Within optB88-vdW, germanium on the titanium site (Ge_Ti) in 1T-titanium disulfide (1 in 9) is found to have a calculated gap between filled and empty levels of 0.000 eV. Copper on the calcium site (Cu_Ca) in ilmenite-type calcium stannate (1 in 8) was studied in hybrid DFT (HSE06), where its calculated gap between filled and empty levels equals 2.813 eV, its net spin moment of the cell equals 1 μB and its largest spin moment on one atom equals 0.801 μB. Within DFT (PBEsol), platinum on the zinc site (Pt_Zn) in kesterite Cu2ZnGeTe4 (1 in 4) is found to have a calculated gap between filled and empty levels of 0.000 eV. Within DFT (PBEsol), phosphorus on the oxygen site (P_O) in Cs2RbOCl [#63] (1 in 6) is found to have a calculated gap between filled and empty levels of 0.205 eV.